Calculated properties

La3ZnSi2 (Pnma) / r2SCAN+rVV10, harmonic / root-mean-square displacement of Zn along one axis at 298 K by r2SCAN 0.106 Å
Pa3Au4Zn2 (C2/m) / r2SCAN+rVV10, harmonic / root-mean-square displacement of Zn along one axis at 298 K by r2SCAN 0.108 Å
Zr$_{3}$Ag$_{4}$Zn$_{2}$ (Cccm) / r2SCAN+rVV10, harmonic / root-mean-square displacement of Zn along one axis at 298 K by r2SCAN 0.089 Å
pyrite-type ZnSe$_{2}$, element: Zn / r2SCAN, harmonic / root-mean-square displacement of Zn along one axis at 298 K by r2SCAN 0.133 Å
Rh$_{4}$Zn$_{3}$Sn (P4/mmm) / r2SCAN, harmonic / root-mean-square displacement of Zn along one axis at 298 K by r2SCAN 0.073 Å